First-principles data

With harmonic transition-state theory on RPBE//rev-vdW-DF2, we obtain for the reaction SiH3N(CH3)2* → N(CH3)2* + SiH3* on Si-terminated C49-TiSi2(021) (axes a < c < b) (remark: the surface itself rearranges; the barrier may be too low, as DFT didn't follow the whole path) a 200 °C forward rate constant, log10(k/s⁻¹) of 7.6, a 300 °C forward rate constant, log10(k/s⁻¹) of 8.6, a 400 °C forward rate constant, log10(k/s⁻¹) of 9.4, a log10 of the backward rate constant in site⁻¹ s⁻¹ at 300 °C and unit coverages of 2.5 and a log10 γ at 300 °C, γ = reaction probability per gas-surface collision of -10.7.

With harmonic transition-state theory on RPBE//rev-vdW-DF2, we obtain for the reaction cyclo[C(C(C)(CH2))CHCHC(CH2)CHCH]* + O* → cyclo[C(C(C)(CH))CHCHC(CH2)CHCH]* + OH* on Ru(0001) a log10 of the forward reaction rate per site in s⁻¹ at unit coverages and 200 °C of -4.0, a log10 of the forward reaction rate per site in s⁻¹ at unit coverages and 300 °C of -1.0, a log10 of the forward reaction rate per site in s⁻¹ at unit coverages and 400 °C of 1.2 and a log10 of the backward rate constant in site⁻¹ s⁻¹ at 300 °C and unit coverages of 6.6.

With harmonic transition-state theory on optB88-vdW//rev-vdW-DF2, we obtain for the reaction CH2CHCHCH2* + O* → CH2CHCCH2* + OH* on the Mo(110) surface (remark: the same calculation in rev-vdW-DF2 missed its lab check on barriers) a log10 of the forward reaction rate per site in s⁻¹ at unit coverages and 200 °C of -1.1, a log10 of the forward reaction rate per site in s⁻¹ at unit coverages and 300 °C of 1.4, a log10 of the forward reaction rate per site in s⁻¹ at unit coverages and 400 °C of 3.2 and a log10 of the backward rate constant in site⁻¹ s⁻¹ at 300 °C and unit coverages of 6.3.

Calculations on W(110): cyclo[CH2CH2CH2CH2CH]* → cyclo[CH2CH2CH2CHCH]* + H* with harmonic transition-state theory on rev-vdW-DF2 (remark: this method missed its lab check on barriers) yield a 200 °C forward rate constant, log10(k/s⁻¹) of 12.1, a 300 °C forward rate constant, log10(k/s⁻¹) of 12.3, a 400 °C forward rate constant, log10(k/s⁻¹) of 12.4 and a log10 of the backward rate constant in site⁻¹ s⁻¹ at 300 °C and unit coverages of 5.0.